We ran r2SCAN on a substitutional As impurity at the Sn site in ordered Si₀.₅Ge₀.₂₅Sn₀.₂₅ (R3m) (1 in 7) and found that its cell length a is 4.074 Å, its unit cell dimension c is 20.02 Å, its ⟨d⟩ from the doped site to its 4 NNs is 2.436 Å and its volumetric strain based on volume per atom is -0.939 %.

We ran PBE on Au (gold) (Fm-3m) (remark: doubtful) and found that its N(E) within ~0.4 eV of EF is 0.331 states/eV per atom.

We ran PBE on the (100) surface of GeSc2Te4 (I-4m2) (5.9 Å film) and found that its average nearest-neighbor distance is 2.787 Å, its separation of the film's two opposite outermost atomic planes is 3.779 Å and its shortest nearest-neighbor distance is 2.752 Å.

When a (10-10)-oriented surface of B4 magnesium oxide (17.2 Å film) is calculated with HSE06, the ionization potential is 6.54 eV. In experiments on MgO (Fm-3m), the ionisation energy is 9.1 eV (UPS).

We ran r2SCAN on K2Pb3P (R-3m) and found that its crystallographic density Dx is 6.441 g/cm3, its average nearest-neighbor distance is 3.343 Å, its cell length a is 6.522 Å, its unit cell dimension c is 15.34 Å, its average distance from Pb to its 6 nearest neighbors is 3.232 Å and its average distance from P to its 6 nearest neighbors is 3.176 Å.

We ran PBE on the neutral Si vacancy (site 3 of 4) in ordered Si₀.₅Ge₀.₃₇₅Sn₀.₁₂₅ (Pm) (under +0.75% of biaxial strain in the (100) plane (on the ordered crystal's own axes), 32-atom cell, from the pure elements) and found that its formation energy is 1.19 eV.

When a two-dimensional structure of HfPtS₄ (P2/m) (1 layer) is calculated with PBE+D3(BJ), the average nearest-neighbor distance is 2.443 Å, the height difference Δz between the highest and lowest atoms is 2.974 Å, the cell length a is 3.578 Å and the cell length b is 5.879 Å.

When Sb substituting for P in a sheet of P (1 in 32) is calculated with PBEsol (remark: doubtful), the electron affinity (EA) is 4.40 eV.